DFT results

1. MgGeAs2 in I-42d: G0W0 from r2SCAN (with r2SCAN's spin-orbit coupling added) calculated G0W0+SOC direct–fundamental gap difference 0.00 eV
2. zinc-blende CdTe in F-43m: G0W0 from r2SCAN (with r2SCAN's spin-orbit coupling added) calculated G0W0+SOC direct–fundamental gap difference 0.00 eV